tausonite (TiSrO3), uniaxially strained by -2% along [110] by r2SCAN+rVV10 => theoretical band gap 2.21 eV [lab value: unstrained TiSrO3 (cubic perovskite, Pm-3m): band gap = 3.2 eV]